Simulation summary

- aminated monoclinic HfO2(001), with 3.8 bridging NH2 and 3.8 bridging OH per nm², C atom (in C4F5; bonded to 2 F and C; C-F 1.32 Å, C-C 1.33 Å) of reacted hexafluorobutadiene (split into C4F5 (on O) and F (on Hf)), coverage 0.95 per nm²: r2SCAN on r2SCAN+rVV10 geometries (remark: the surface is metastable, as it has a lower form; other products may be lower) Bader atomic charge q(C) in the electronic ground state 1.00 e